the aqueous cleavage of the Si-Ge bond of Si(OH)3-GeH3 (a cluster model of SiGe) by water (3 further explicit waters, in pure water, associative path) was studied in LC-ωPBE-D3(BJ)/SMD//B3LYP-D4 (remark: this method missed its lab check), where its Gibbs energy of the reactant complex relative to the separated reactants (25 °C) equals 18.4 kJ/mol, its Gibbs energy of the first intermediate relative to the separated reactants (adduct, 25 °C) equals 59.2 kJ/mol, its Gibbs energy of the second transition state relative to the separated reactants (Si-Ge breaks and H transfer, 25 °C) equals 94.4 kJ/mol, its Gibbs energy of the second intermediate relative to the separated reactants (with the bond broken and a new group on the center, 25 °C) equals 70.8 kJ/mol and its Gibbs energy of the product complex relative to the separated reactants (25 °C) equals -75.3 kJ/mol. Within r2SCAN, a pair made of N on the O site and an O-site vacancy in hafnon (HfO4Si) (charge +1, atom: N with 1 Si at 1.63 Å and 2 Hf at 2.15 Å, part of the defect) is found to have a Bader charge of N (ground state) of -1.96 e. the reaction 2/11 Ir(s) + Zn(C2H5)2(g) → 1/11 Ir2Zn11(s) + 3/2 C(s) + 5/2 CH4(g) was studied in rev-vdW-DF2 (remark: this method missed its lab check, putting depositions too far uphill), where its electronic reaction energy equals -2.48 eV, its reaction free energy with each gas at 1 bar (200 °C) equals -3.25 eV, its reaction free energy with each gas at 1 bar (300 °C) equals -3.39 eV and its reaction free energy with each gas at 1 bar (400 °C) equals -3.53 eV. indium-doped wurtzite AlN (8.33% of cation sites) ((0001) film with εxx = εyy = +2% in the film plane, one Al44In4N48 SQS supercell, all dipoles reversed together via the layered hexagonal structure) was studied in HSE06 on r2SCAN+rVV10 geometries (remark: not checked against measurements), where its switching barrier equals 324.1 meV per formula unit. Within r2SCAN ΔSCF on r2SCAN+rVV10 geometries, a C atom (bonded to 2 H and 2 C; one of 2 alike) of intact adsorbed butanal on dried non-crystalline SiO2 with strained, surface-exposed Si and free OH at an areal density of 1.4 nm⁻² (adsorption density 0.69 nm⁻²) (remark: not checked against measurements; one small patch, and a learned potential made the glass; the surface is metastable, as it has a lower form; at best metastable, as a reacted form is lower) is found to have a core-level C 1s binding-energy shift (relative to C bonded to 2 H and 2 C in gaseous butanal, 1.50 and 1.52 Å from its heavy neighbours) of 0.77 eV, an initial-state part of the C 1s shift (relative to C bonded to 2 H and 2 C in gaseous butanal, 1.50 and 1.52 Å from its heavy neighbours) of 1.55 eV and a final-state (screening) part of the C 1s shift (relative to C bonded to 2 H and 2 C in gaseous butanal, 1.50 and 1.52 Å from its heavy neighbours) of -0.78 eV. Within ωB97X-D3(BJ), gaseous NH2Br (name: bromoamine) is found to have a harmonic wavenumber (mode 1 of 6 in ascending order) of 644 cm-1, a harmonic wavenumber (mode 2 of 6 in ascending order) of 1015 cm-1, a harmonic wavenumber (mode 3 of 6 in ascending order) of 1148 cm-1, a harmonic wavenumber (mode 4 of 6 in ascending order) of 1604 cm-1, a harmonic wavenumber (mode 5 of 6 in ascending order) of 3507 cm-1 and a harmonic wavenumber (mode 6 of 6 in ascending order) of 3599 cm-1. Within HSE06 + Boltzmann transport with a constant mean free path, L21 Cu2InZr (r2SCAN lattice parameters and atomic positions) (remark: the same calculation in r2SCAN missed its lab check) is found to have an ordinary weak-field Hall coefficient at 295 K (negative if electron-like) of -2.03 ×10⁻¹⁰ m³/C. Within PBEsol ΔSCF on r2SCAN+rVV10 geometries, a C atom (bonded to H, 2 C and Mn; C-C 1.42 to 1.43 Å, C-Mn 2.14 Å; one of 2 alike) of gaseous tricarbonyl(methylcyclopentadienyl)manganese (Mn(MeCp)(CO)3) (isolated gas-phase molecule) (remark: its lab check passed, but lacked some of these elements) is found to have a core-level C 1s binding energy (from the vacuum level, calibrated to one measured line) of 290.87 eV and a core-level C 1s binding-energy shift (relative to C bonded to 4 H in gaseous CH4) of 0.03 eV. the gas-phase addition MoO2(acac)2 + H2 → Mo(acac)2(OH)2 (acac: acetylacetonate) was studied in transition-state theory with Eckart tunneling on r2SCAN-D4//ωB97X-D3(BJ) (remark: not checked against measurements; needs a change of spin, so may be far slower; may be far slower at low pressure; a path in another spin may be far faster), where its log10 of the rate constant in cm³ molecule⁻¹ s⁻¹ (100 °C, singlet path, high-pressure limit) equals -34.3, its log10 of the rate constant in cm³ molecule⁻¹ s⁻¹ (200 °C, singlet path, high-pressure limit) equals -30.3, its log10 of the rate constant in cm³ molecule⁻¹ s⁻¹ (300 °C, singlet path, high-pressure limit) equals -27.4 and its log10 of the rate constant in cm³ molecule⁻¹ s⁻¹ (400 °C, singlet path, high-pressure limit) equals -25.3. the vapor-phase conversion of MoF5 and CH3 into MoF4 and CH3F by an abstraction mechanism was studied in r2SCAN-D4//ωB97X-D3(BJ) (remark: the same calculation in ωB97M-V missed its lab check on activation energies), where its activation enthalpy at 298 K (from separated reactants, triplet path) equals 10.1 kJ/mol. Within r2SCAN, Ru at the Mo(110)/β-Si3N4(0001) coincidence interface (areal solute density 1/1.05 nm⁻², commensurate 15:2 surface cells, θ = 19.5°, ε(Si3N4) = 3.6%, 1.5%) (remark: not checked against measurements; an idealized interface, with no sites tried inside the Si3N4; the fracture surfaces are metastable; includes a transfer of charge that parted faces wouldn't have) is found to have a free-surface segregation energy from a substitutional site in bulk Mo (negative if bound) (solute on the Si3N4 fracture surface) of 0.01 eV. An ordered monolayer of the thiol C12H23F3S (R-SH → RS* + ½ H2, R = 12,12,12-trifluorododecyl) on clean Mo(110) (molecules packed at 4.09 per nm², 2 to a cell) was studied in rev-vdW-DF2, where its number of gauche bonds in the tails equals 0 per cell, its mean number of bonds to the surface equals 3 per molecule and its mean bond length from the molecule's S to the surface's Mo equals 2.46 Å.